We ran r²SCAN+U on AlCrW₂O₈ [P2/c, monoclinic] and found that its density is 7.74 g/cm³ and its energy above competing phases is 48 meV/atom. We ran r2SCAN meta-GGA on Co₅Al₃ [P4/mmm, tetragonal] and found that its density is 6.87 g/cm³, its energy above competing phases is 34 meV/atom, its cohesive energy is 4.67 eV/atom and its states at Fermi level is 0.50 per eV per atom. We ran r²SCAN+rVV10 on Mg₂SnS₄ [Pnma, orthorhombic] and found that its density is 3.25 g/cm³, its energy above competing phases is 20 meV/atom and its cohesive energy is 3.95 eV/atom. In experiments on it, the density is 3.237 g/cm³ (orthorhombic, single crystal, calculated from X-ray cell). When RbMn₂Se₄ [P2/m, monoclinic] is calculated with r2SCAN meta-GGA, the density is 4.38 g/cm³, the energy above competing phases is 35 meV/atom, the cohesive energy is 3.36 eV/atom and the states at Fermi level is 0.54 per eV per atom. When MgFeGe [P4/nmm, tetragonal] is calculated with r2SCAN meta-GGA, the density is 5.28 g/cm³, the energy above competing phases is 43 meV/atom, the cohesive energy is 3.58 eV/atom and the states at Fermi level is 0.41 per eV per atom. When TiVInC [P-3m1] is calculated with r2SCAN meta-GGA, the density is 6.62 g/cm³, the energy above competing phases is 5 meV/atom, the cohesive energy is 5.44 eV/atom and the states at Fermi level is 0.51 per eV per atom. When LaNi₄P₃ [P4/mmm, tetragonal] is calculated with DFT (PBEsol), the density is 6.88 g/cm³, the energy above competing phases is 72 meV/atom and the states at Fermi level is 0.80 per eV per atom. We ran r²SCAN+rVV10 on SrCaSn [Pnma] and found that its density is 3.96 g/cm³, its energy above competing phases is -36 meV/atom and its cohesive energy is 3.36 eV/atom. We ran r2SCAN meta-GGA on Li₂PdH₂ [I4/mmm, tetragonal] and found that its density is 4.14 g/cm³, its energy above competing phases is -27 meV/atom, its cohesive energy is 2.85 eV/atom and its states at Fermi level is 0.07 per eV per atom. We ran r²SCAN+rVV10 on Ac₅GaTe₄ [I4/m, tetragonal] and found that its density is 7.66 g/cm³, its energy above competing phases is 3 meV/atom, its cohesive energy is 4.81 eV/atom and its states at Fermi level is 0.39 per eV per atom. We ran r2SCAN meta-GGA on C15 CaAl₂ and found that its density is 2.46 g/cm³, its energy above competing phases is -31 meV/atom, its cohesive energy is 3.45 eV/atom and its states at Fermi level is 0.41 per eV per atom. Measurements on it find a density of 2.405 g/cm³ (X-ray density). When Tl4SiS4 [Cc] is calculated with r²SCAN+rVV10, the density is 6.67 g/cm³, the energy above competing phases is -26 meV/atom and the cohesive energy is 3.57 eV/atom. Experiment gives Tl4SiS4 (monoclinic) a density of 6.59 g/cm³ (calculated from lattice parameters, X-ray). We ran r²SCAN+rVV10 on ordered Hf₀.₈Zr₀.₂C [I4/m, tetragonal] and found that its density is 11.46 g/cm³, its energy above competing phases is 3 meV/atom, its cohesive energy is 8.25 eV/atom and its states at Fermi level is 0.12 per eV per atom. When YWN₂ [P1̄, triclinic] is calculated with r2SCAN meta-GGA, the density is 10.54 g/cm³ and the cohesive energy is 6.48 eV/atom. When Fe₂CuGe₂ [Pnma, orthorhombic] is calculated with r2SCAN meta-GGA, the density is 7.80 g/cm³, the energy above competing phases is 114 meV/atom, the cohesive energy is 4.12 eV/atom and the states at Fermi level is 0.37 per eV per atom. We ran r2SCAN meta-GGA on ordered Hf₀.₅Ti₂.₅C₂ [Cm, monoclinic] and found that its density is 6.14 g/cm³, its energy above competing phases is 17 meV/atom, its cohesive energy is 6.92 eV/atom and its states at Fermi level is 0.41 per eV per atom.